Calculated properties

[GGA-PBEsol] tetragonal BaNa2P2Sr [#115]: elastic constant C13 = 17.27 GPa, elastic constant C33 = 63.23 GPa, elastic constant C44 = 10.44 GPa, Poisson's ratio (Hill) = 0.302, longitudinal wave velocity of the polycrystalline aggregate = 4.136 km s⁻¹, polycrystalline shear wave velocity = 2.203 km s⁻¹
[HSE12] trigonal AlBP2 [#156], pressure: 1.5 GPa: theoretical bandgap energy = 1.3 eV
[GGA-PBEsol] orthorhombic HfO2 [#60] (remark: doubtful: two programs disagree under PBEsol): lattice thermal conductivity at 300 K, averaged over x, y and z = 10.59 W/m-K, average lattice thermal conductivity of the isotopically pure crystal at 300 K = 10.62 W/m-K; vs lab value: HfO2 (phase not stated): thermal conductivity 1.14 W/(m K) (298 to 698 K)
[AM05] cubic LiNiSiY [#216]: incompressibility = 109 GPa
[PET-MAD-S 1.6 (machine-learned potential)] hexagonal Ga2NiZr6 [#189]: V/N = 20 Å3/atom
[OFR2] orthorhombic PtSn2 [#58]: theoretical bandgap energy = 0.0 eV
[LDA] tetragonal AgCOsY2 [#123]: near-Fermi-level density of states (DOS, window half-width ≈ 0.2 eV) = 0.433 states/eV per atom
[LDA] hexagonal Mn3Pt [#194]: near-Fermi-level density of states (DOS, window half-width ≈ 0.2 eV) = 0.554 states/eV per atom
[RS-DDH] hexagonal O2RbY [#194]: theoretical direct gap E_g,dir = 6.278 eV
[PET-MAD-S 1.6 (machine-learned potential)] M'-O4TaY [#13], +4.5% [010]/[100] shear strain (remark: without LO-TO splitting): highest optical phonon frequency at Γ = 803 1/cm; vs lab value: unstrained O4TaY (M' (modified monoclinic), P2/c): highest zone-centre phonon 818 cm⁻¹ (powder, Raman-active modes only, Raman spectroscopy)
[HSE] tetragonal Fe4Hf3Ni2Ti3 [#139]: theoretical bandgap energy = 0.0 eV
[rVV10+SOC] rhombohedral Br6Cu2Mo [#148]: net magnetization = 0.2 μB/atom
[HSE] FePS [P21/c]: theoretical direct gap E_g,dir = 1.758 eV
[PET-MAD-S 1.6 (machine-learned potential)] tetragonal Co2HfSi2 [#139], (100)-plane biaxial strain: -3%: V/N = 13 Å3/atom
[r²SCAN] monoclinic LiO3V [#8]: lattice parameter a = 10.86 Å, lattice parameter b = 3.121 Å, c lattice constant = 5.027 Å, ρ_calc = 2.313 g cm⁻³, nearest-neighbor distance averaged over all atoms = 1.720 Å, angle β between the conventional lattice vectors a and c = 116.9 °; vs lab value: LiO3V (monoclinic, C2/c): density 3.0005 g/cm³
[GGA-PBEsol] rhombohedral AsCdNTh [#166], +1.5% [11-20] uniaxial strain, lateral dimensions fixed (remark: without LO-TO splitting): highest optical phonon frequency at Γ = 528 1/cm